First-principles data

Task: estimate the ωB97M-V//ωB97X-D3(BJ) result for gaseous Hf(iPr)Cl3 (name: trichloro(isopropyl)hafnium) (remark: not checked against measurements).
Answer: vertical IP 9.40 eV, adiabatic ionization energy (AIE) 8.58 eV, vertical electron affinity 0.21 eV, electron affinity (adiabatic) 0.78 eV and vertical electron detachment energy of the anion 1.81 eV

Q: What does r²SCAN ΔSCF give for the P_Si–B_Ge pair in zinc-blende SiGe (an ordered alloy, charge 0, atom: B with 1 P at 2.07 Å and 3 Si at 2.11 Å, part of the defect) (remark: such values missed their lab check, which had only other elements; one k-point can split like atoms by about 0.3 eV)?
A: The B 1s core-level binding energy shift relative to substitutional B on the Ge site in charge state -1 is 0.91 eV, the B 1s initial-state CLS vs. B_Ge (q = -1) is 0.91 eV and the core-hole screening contribution to the B 1s binding-energy shift with respect to substitutional B_Ge with charge -1 is 0.00 eV.

Q: What does r2SCAN meta-GGA give for an O atom (bonded to 3 In and 1 Zn; 3.32 Å from the defect) at an O vacancy (charge 0; the missing O was bonded to 2 In and 1 Zn; nearest metals In at 1.8 Å, In at 1.9 Å, Zn at 2.0 Å, Ga at 3.0 Å and Zn at 3.4 Å) in amorphous InGaZnO4 quenched at 3 K/ps (remark: not checked against measurements; a learned potential made the glass; with the core hole its sign may differ)?
A: The initial-state O 1s core-level binding energy shift relative to the O average in the defect-free film is -0.28 eV and the initial-state contribution to the O 1s binding energy shift, referenced to the same atom with no defect present is 0.06 eV.

Task: estimate the transition-state theory on r²SCAN+rVV10 result for the reaction MoF6 → MoF5* + F* at a full inhibitor layer of 3-hexyne (bound by hexyne → C6H9* + ½ H2; 2.8 per nm²), less one molecule per cell, on bare TiN(100) (1.78 nm² cell, gas at 10 Pa) (remark: not checked against measurements; an unconfirmed saddle; its electronic state is in doubt; with estimated vibrations).
Answer: Arrhenius parameter Ea for the rate constant from the adsorbed state at 400 °C 0.51 eV, log10 of the prefactor of the reaction from the adsorbed state in s⁻¹ at 400 °C 13.2, log10(k/s⁻¹) from the adsorbed state at 400 °C 9.4, decadic logarithm of the reverse reaction rate constant, k in s⁻¹, at 400 °C -5.1 and log10 of the fraction of impinging molecules that react at 400 °C 0.0

Task: estimate the PBE0-D3(BJ)//ωB97X-D3(BJ) result for the gas-phase ion-pair formation e⁻ + GaMe2Et → GaMe2⁺ + C2H5⁻ + e⁻ (remark: not checked against measurements).
Answer: thermodynamic threshold energy at 0 K 9.18 eV

Q: What does r2SCAN meta-GGA give for an O atom (bonded to 3 Ga; 2.60 Å from the defect) at an O vacancy (charge +2; the missing O was bonded to 3 Ga; nearest metals Ga at 1.8 Å, Ga at 2.2 Å, Ga at 2.4 Å, Ga at 2.4 Å and Ga at 3.2 Å) in amorphous Ga2O3 (a-Ga2O3) (remark: such values missed their lab check; a learned potential made the glass; includes a lasting rearrangement of the glass)?
A: The ¹⁷O quadrupolar coupling constant C_Q is 5.89 MHz and the asymmetry parameter η of the electric field gradient tensor is 0.52.

Task: estimate the harmonic transition-state theory on rev-vdW-DF2 result for the H-transfer step from adsorbed CH2CHCH2 to the Ru(0001) surface, CH2CHCH2* → CH2CCH2* + H* (remark: this method missed its lab check on barriers).
Answer: base-10 logarithm of the forward reaction rate constant in s⁻¹ at 200 °C 9.6, base-10 logarithm of the forward reaction rate constant in s⁻¹ at 300 °C 10.3, base-10 logarithm of the forward reaction rate constant in s⁻¹ at 400 °C 10.7 and log10 of the reverse rate coefficient in s⁻¹ per surface site at 300 °C, for unit coverages of the reacting species 8.4

Q: What does HSE06-D3(BJ)//r²SCAN+rVV10 give for the reaction O-H* + Ru(tmm)(CO)3 → O-Ru(CO)3(tmm·H)* (Ru(tmm)(CO)3 = tricarbonyl(trimethylenemethane)ruthenium) at a full inhibitor layer of bis(dimethylamino)dimethylsilane (bound by SiMe2(NMe2)2 + H* → SiC4H12N* + C2H7N; 1.8 per nm²) on OH-terminated amorphous Al2O3 (7.2 OH nm⁻²) (1.11 nm² periodic slab model) (remark: not checked against measurements; an unconfirmed saddle; one patch of a glass that a learned potential made; the slab has a lower form)?
A: The transition-state level, with the zero of energy at the separated reactants is 1.16 eV, the ΔE‡ (from the adsorbed state) is 1.73 eV and the inhibitor-induced shift in transition-state energy (inhibited minus uninhibited surface, each at its best site) is 0.50 eV.

Task: estimate the r2SCAN meta-GGA result for an O atom (bonded to 2 In and 1 Ga; 2.83 Å from the defect) at an O vacancy holding two H (charge +2; as one H on metal and a hydroxyl; the missing O was bonded to 1 In and 3 Zn; nearest metals Zn at 1.7 Å, Zn at 2.2 Å, Zn at 2.2 Å, In at 2.5 Å and Zn at 3.0 Å) in amorphous In-Ga-Zn oxide (In:Ga:Zn = 2:1:3) (remark: such values missed their lab check; a learned potential made the glass).
Answer: ¹⁷O quadrupolar coupling constant C_Q 2.99 MHz and asymmetry parameter η of the electric field gradient tensor 0.69

Q: What does r²SCAN+rVV10 give for the reaction CoCp2 → C10H9Co* + H* (by C-H scission; CoCp2 = bis(cyclopentadienyl)cobalt) on Cu2O(100) with 5.6 bridging OH per nm² (a model of copper's native oxide) (1.43 nm² cell)?
A: The H–O separation at the saddle point for the bond that forms is 1.44 Å, the C–Cu separation at the saddle point for the bond that forms is 1.93 Å, the C–H separation at the saddle point for the bond that breaks is 1.26 Å and the lower bound for the imaginary normal-mode frequency of the first-order saddle point is 238 cm-1.

Task: estimate the HSE06 hybrid DFT result for As on Si's site next to interstitial N in diamond cubic Si [Fd-3m] (charge +1, spin 1/2, about C1 symmetry, nucleus: Si with 4 Si at 2.33 to 2.36 Å, 3.72 Å from the atom with the most spin, the lower in isotropic coupling's size of 2 such) (remark: this charge is never the stable one).
Answer: net unpaired spin inside the atomic Voronoi polyhedron 0.030 electrons, l = 0 projected spin population in the atom's PAW sphere 0.003 electrons, l = 1 component of the spin population in the atom's PAW sphere 0.009 electrons and Nd↑ − Nd↓ in the atom's PAW sphere 0.001 electrons

Task: estimate the RPBE//r²SCAN+rVV10 result for the reaction Cu(hfac)2* + 2 H* (on O) → Cu vacancy holding 2 H + Cu(hfac)2(g) at a top Cu atom (originally bonded to 3 O) on clean CuO(111) (in-plane supercell area: 1.39 nm2) (remark: not checked against measurements; a state may be metastable; another spin state is close in energy; crowded by its periodic images; its electronic state is in doubt; r2SCAN+rVV10 distorts this crystal's cell).
Answer: energy required for desorption of the etch product -1.51 eV